First-principles data

1. Sc2Mg3Ag4 (space group P-3m1): r2SCAN elastic modulus c11 127 GPa, elastic modulus c12 55.7 GPa, elastic modulus c13 38.6 GPa, elastic modulus c33 132 GPa, elastic modulus c44 23.3 GPa, elastic modulus c14 20.0 GPa
2. Zr2Fe21B6 (space group Fm-3m): r2SCAN occupation n_4d per Zr atom 3.2, normalized first moment of the occupied Zr 4d projected density of states about EF -2.63 eV, occupation n_3d per Fe atom 6.7, normalized first moment of the occupied Fe 3d projected density of states about EF -2.82 eV, occupation n_2p per B atom 3.0, normalized first moment of the occupied B 2p projected density of states about EF -4.29 eV
3. NaIn2VF6 (space group R-3m): r²SCAN+U main component Vzz of the EFG tensor at F 4.93 ×10²¹ V/m², F quadrupolar asymmetry parameter ηQ 0.38
4. La2BiCuSe5 (space group Cmc21): r²SCAN+rVV10 occupation n_5d per La atom 1.8, occupation n_4f per La atom 0.2, centroid of the occupied La 4f PDOS (E_VBM = 0) -1.98 eV, occupation n_6s per Bi atom 1.9, centroid of the occupied Bi 6s PDOS (E_VBM = 0) -10.80 eV, occupation n_6p per Bi atom 2.3